Calculated properties

crystal  space group  functional  shear modulus [GPa]  E [GPa]
trigonal ZnInON  P3m1  r2SCAN+rVV10  46  124
HfZr2Ni4Sb4  I-42m  r²SCAN  70  175
LiNiAsO4  Pnma  r²SCAN  61  153
tetragonal Fe2CoB2  P4/mbm  r²SCAN  157  387
tetragonal CsRbSe  P4/nmm  r2SCAN+rVV10  6  17
Y3Si6N11  P4bm  r2SCAN+rVV10  103  252
cubic perovskite strontium cobaltite  -  r²SCAN  76  196
Al4SiC4  P63mc  r²SCAN  122  292